We ran ωB97X-D3(BJ) on the reactant complex of the gas-phase ligand exchange Al(CH3CH(CH3)O)(CH3)2 + SiCl(CH3)3 → Al(CH3CH(CH3)O)(CH3)Cl + Si(CH3)4 (singlet) and found that its length of the Al–C bond that is cleaved in the reaction is 1.96 angstrom, its bond order (Mayer) of the Al–C bond broken on going from reactants to products is 1.08, its length of the Si–Cl bond that is cleaved in the reaction is 2.13 angstrom, its bond order (Mayer) of the Si–Cl bond broken on going from reactants to products is 0.89, its r(Al–Cl) for the bond made in the reaction is 2.58 angstrom and its bond order (Mayer) of the Al–Cl bond formed on going from reactants to products is 0.30. When the dissociation step *SiCl2OCH(CH3)2 → *CH3CH(CH3)O + *SiCl2 on the (0001) facet of Ti5Si3 terminated by both Si and Ti is calculated with optB88-vdW//rev-vdW-DF2 (remark: the same calculation in rev-vdW-DF2 missed its lab check; the program warned about an electronic state; the barrier may be too low, as DFT didn't follow the whole path), the activation barrier relative to the adsorbed reactant is 0.91 eV. We ran r2SCAN+rVV10 on SF6 adsorbed on Si(111), with one Cl on each top Si atom (coverage 0.87 per nm², intact) (remark: not checked against measurements) and found that its E_slab+ads − E_slab − E_ads,free is -0.19 eV. When an ordered monolayer of the amine C10H6F17N (R-NH2 → RNH2*, R = 1H,1H,2H,2H-perfluorodecyl) on bare AlN(10-10) surface (3.24 molecules per nm², 1 per cell) is calculated with optB88-vdW on rev-vdW-DF2 geometries (remark: not checked against measurements; protons moved, so the layer isn't quite the equation's product), the energy change per molecule on reaction of the gas with the uncoated surface (negative if energy is released) is -3.80 eV. We ran PBEsol ΔSCF on r2SCAN+rVV10 geometries on an I atom (in I2Si; bonded to Si, and to Ge of the surface; one of 2 alike) of reacted SiI4 (split into I2Si (on Ge) and 2 × I (on Ge)) on p(2×2) asymmetric-dimer reconstruction of clean Ge(100) (coverage 0.78 per nm²) (remark: its lab check passed, but had no case like this; other products may be lower) and found that its EB(I 3d5/2) (adsorbate-free surface E_vac = 0, calibrated to one experimental line) is 624.55 eV. We ran rev-vdW-DF2 on the dissociation of adsorbed CHCF2 into adsorbed CCF2 and H on Rh(100) and found that its stretched C-H bond length in the TS geometry (bond breaking) is 1.45 angstrom, its TS imaginary mode frequency with a frozen slab (absolute value) is 688 1/cm, its net adsorbate charge at the transition state from Bader analysis is -0.50 e and its ZPE difference between transition state and initial state is -0.15 eV. When an O atom (bonded to 2 In and 2 Zn; 3.12 Å from the defect) at an O vacancy holding one H (charge +1; as H on metal; the missing O was bonded to 1 In, 1 Ga and 2 Zn; nearest metals Ga at 1.8 Å, Zn at 2.0 Å, In at 2.5 Å, Zn at 2.6 Å and Ga at 3.2 Å) in non-crystalline In–Ga–Zn oxide with [In]:[Ga]:[Zn] = 1:1:4 is calculated with LAK on r2SCAN geometries (remark: such values missed their lab check; a learned potential made the glass; the sign means little, as η is near 1), the ¹⁷O NMR quadrupolar coupling parameter C_Q is -2.40 MHz. We ran HSE06 ΔSCF on an O atom (bonded to 4 Hf at 2.11 to 2.35 Å; 2.1 Å from the defect's centre; 1.6 Å into the amorphous HfO2 from the SiO2/HfO2 interface nearest the channel's upper face) at an O vacancy (charge 0; 3.5 Å into the amorphous HfO2 from the SiO2/HfO2 interface nearest the channel's upper face) in a stack of film of HfO2 on SiO2-covered Si(110) (remark: atoms' shifts narrowly missed their lab check; one small model of the interface) and found that its O 1s binding energy shift with respect to the same atom without the defect is 0.07 eV. We ran DFT (r2SCAN) on Mg on Mo's site in amorphous Mo2C (mean over sites) (remark: a learned potential made the glass) and found that its Bader charge of Mg is 1.59 e, its VB(Mg) is 4.9 Å³, its μ(Mg) is 0 μ_B and its nearest-neighbour distance from Mg is 2.25 angstrom. We ran r2SCAN with HSE06 band edges on Re incorporated on the Hf sublattice in ordered Hf0.5Zr0.5O2 (P21) (an ordered alloy) (remark: spin-orbit coupling matters here, and is left out; less sure for a partly filled d or f shell; the host's gap may be too narrow) and found that its (3+/2+) triple donor level above the valence band is 1.63 eV, its (3+/2+) triple donor level below the conduction band is 4.07 eV, its (2+/1+) double donor level above the valence band is 1.92 eV, its (2+/1+) double donor level below the conduction band is 3.79 eV, its (1+/0) donor level above the valence band is 3.04 eV and its (1+/0) donor level below the conduction band is 2.66 eV. When a bilayer of ZrSSe (S-Zr-Se from the bottom) on ZrSSe (Se-Zr-S from the bottom) sliding from AcB CaB to AcB AbC stacking (sites lettered from the bottom, anions in capitals) is calculated with DFT (LDA) (remark: the same calculation in r2SCAN+rVV10 missed its lab check), the shear domain wall width (Frenkel-Kontorova model) is 4.89 nm. We ran rev-vdW-DF2 on the band of the torsion of OH bonded to Si (one mode per cell) at the reacting site after the step O-SiMe3* + ZrCp(NMe2)3 → O-Zr(C5H5)(NMe2)2* + SiMe3(NMe2) (earlier: SiMe3(NMe2) binds at O-H and loses NMe2 as HNMe2) on α-cristobalite SiO2(101) with 4.9 single silanols per nm² (1.6 nm² cell) (remark: not checked against measurements; the product may have lower forms) and found that its infrared intensity per cell for polarization perpendicular to the surface is 39 km/mol. When the gas-phase dissociative ionization e⁻ + Mn(EtCp)(OH) → Mn(EtCp)⁺ + OH + 2 e⁻ is calculated with ωB97M-V//ωB97X-D3(BJ) (remark: not checked against measurements), the thermochemical reaction threshold ΔE(0 K) is 10.71 eV. When an O atom (bonded to 1 In, 1 Ga and 1 Zn at 1.82 to 2.08 Å) in amorphous In-Ga-Zn oxide (In:Ga:Zn = 2:1:3) (defect-free, quenched sample 4) is calculated with r2SCAN with semicore states (remark: such values missed their lab check; a learned potential made the glass), the ¹⁷O NMR quadrupolar coupling parameter C_Q is 4.82 MHz. We ran r2SCAN on r2SCAN+rVV10 geometries on a C atom (bonded to H and 2 O, and to Ta of the surface) of intact adsorbed HCOOH on bare Ta(110) slab (coverage 0.81 per nm²) and found that its net Bader charge of the carbon atom in the ground state is 0.51 e, its net Bader charge of the core-ionized carbon atom, core-hole charge included is -0.23 e and its adsorbate's uptake of Bader electrons in response to core ionisation (overstates the charge transfer) is 0.71. We ran optB86b-vdW on r2SCAN geometries on the Cd interstitial in RhSi (Pnma) (remark: not checked against measurements; it pushes an atom of Rh off its site) and found that its E_sol(Cd) vs. bulk Cd is 3.93 eV. We ran B2GP-PLYP-D3(BJ)//ωB97X-D3(BJ) on gaseous Fe(cod) (name: (1,5-cyclooctadiene)iron) (remark: not checked against measurements) and found that its vertical IP is 5.01 eV and its adiabatic ionization energy is 4.74 eV. When Cu incorporated on the Si sublattice in 3C-SiC (net spin 2 μB at charge +1 and 3 μB at charge 0) is calculated with DD-r2SCAN (remark: the spin is unsure), the ΔQ (+1/0) is 0.57 amu^½ Å and the maximum ionic displacement between the +1 and 0 charge states is 0.03 angstrom. We ran DFT (r2SCAN) on a Si vacancy with added H near the interface of Si3N4 on Si(001) (1.2 Å into the Si from interface 1) (remark: one site in one model; shallow levels aren't counted; includes a wider rearrangement of the stack) and found that its defect charge stable across the Si bandgap is -1 e. We ran ωB97M-V/C-PCM//B3LYP-D4 on HF2⁻-induced splitting of Si(OSiH3)F2-OSiH3 (SiO2 model cluster) at its Si–O bond under aqueous conditions (no further explicit waters, etchant at 1 mol/L, associative path) (remark: this method missed its lab check; the change with temperature is unreliable; with so few waters the barrier may be far off) and found that its common logarithm of the transition-state theory (TST) rate per bond per second in 1 molar etchant at 80 °C is 2.4. When the bond-breaking step CH3OH* → CH3O* + H* on iodine-precovered molybdenum (110), 6.2 I nm⁻² (1.12 nm² cell) is calculated with optB88-vdW//rev-vdW-DF2 (remark: the same calculation in rev-vdW-DF2 missed its lab check on clean surfaces' barriers), the activation barrier relative to the adsorbed reactant is 0.42 eV, the reverse barrier height, Eb,rev, from products at infinite separation on the surface is 1.79 eV and the change in transition-state energy from the clean surface, with both energies relative to the gas is 0.43 eV. When an O atom (bonded to 4 In; 3.24 Å from the defect) at interstitial H (charge +1; as a hydroxyl; nearest metals In at 2.7 Å, In at 2.7 Å, In at 2.7 Å, In at 3.2 Å and In at 3.8 Å) in a-In2O3 is calculated with DFT (r2SCAN) (remark: such values missed their lab check; a learned potential made the glass; the structure isn't a minimum in HSE06), the ¹⁷O NMR quadrupolar coupling parameter C_Q is 1.57 MHz and the ηQ is 0.07. We ran ωB97M-V//ωB97X-D3(BJ) on the gas-phase oxidative addition Rh(EtCp) + H2S → RhH(EtCp)(SH) (remark: this method missed its lab check on activation energies) and found that its enthalpy change from the isolated reactants to the transition state of step 1 of 2 on the S = 1 surface at 298 K is -83.8 kJ mol⁻¹. When Hf diffusion via vacancies in Zr (P63/mmc) (on Zr's site, paired with a vacancy of Zr) is calculated with PBEsol on r2SCAN geometries (remark: not checked against measurements), the activation energy for migration within the (001) plane is 0.73 eV, the upper limit on the migration energy for diffusion in all three dimensions is 0.85 eV, the peak energy of the highest impurity–vacancy exchange step, measured from the most strongly bound impurity–vacancy pair is 0.73 eV and the Eb(solute–vacancy), with Eb > 0 for attraction is 0.01 eV.